Crystal & Case & Theory & Remark & Shortest Ni-Al bond distance [angstrom] & Longest Ni-Al bond distance [angstrom] & Shortest Ni–Ni bond length [angstrom] & Maximum Ni–Ni bond length [angstrom] & d(Ni–C_ads) [angstrom] \\
\hline
NiAl(110) (clean surface) & surface Ni atom (bonded to 6 Al and 4 Ni, and to C of the adsorbate; level with the adsorbate-free surface's top heavy atom; one of 2 alike) beside intact adsorbed Cr(CO)6, θ = 1.08 nm⁻² & r2SCAN+rVV10 & at best metastable, as a reacted form is lower & 2.49 & 2.57 & 2.88 & 2.93 & 1.82 \\